Calculated properties

We ran r2SCAN meta-GGA on a neutral Zn monovacancy (VZn) in orthorhombic ZnSiN$_{2}$ in Pna2$_{1}$ and found that its change of the net moment by a vacancy is 2 μB.
We ran r2SCAN meta-GGA on a neutral Ca monovacancy (VCa) in weberite Ca$_{2}$Sb$_{2}$O$_{7}$ and found that its change of the net moment by a vacancy is 2 μB.
When a neutral Al vacancy in Dy2AlS in Cmcm is calculated with r2SCAN meta-GGA (remark: 4f moments left out), the change of the net moment by a vacancy is 0.00 μB.
We ran r2SCAN meta-GGA on a neutral N monovacancy (VN) in WLa$_{2}$N$_{3}$ in C2/m and found that its change of the net moment by a vacancy is 0.94 μB.
When a neutral O monovacancy (VO) in doubly ordered perovskite WNiYNaO$_{6}$ is calculated with r2SCAN meta-GGA, the change of the net moment by a vacancy is 0.00 μB.
When a neutral N vacancy in Gd3InN in Pm-3m is calculated with r2SCAN meta-GGA, the change of the net moment by a vacancy is 3.41 μB.
We ran r2SCAN meta-GGA on a neutral N monovacancy (VN) in ZnSc$_{2}$N in Cmcm and found that its change of the net moment by a vacancy is 0.00 μB.
When a neutral N vacancy in ScZrN2 in P63/mmc is calculated with r2SCAN meta-GGA, the change of the net moment by a vacancy is 1.21 μB.
When a neutral vanadium monovacancy (v$_{\mathrm{V}}$) in monoclinic V$_{2}$O$_{3}$ is calculated with r2SCAN+U, the change of the net moment by a vacancy is 1 μB.
When a neutral Te monovacancy (VTe) in SnBeCu$_{2}$Te$_{4}$ in I$\bar{4}$ is calculated with r2SCAN+rVV10, the change of the net moment by a vacancy is 0.00 μB.
When a neutral Pt monovacancy (VPt) in Pt$_{2}$LaSi$_{2}$ in P4/nmm is calculated with r2SCAN meta-GGA, the change of the net moment by a vacancy is 0.00 μB.
When a neutral Rh monovacancy (VRh) in Bi$_{2}$RhLa$_{5}$ in Pnma is calculated with r2SCAN+rVV10, the change of the net moment by a vacancy is 1.86 μB.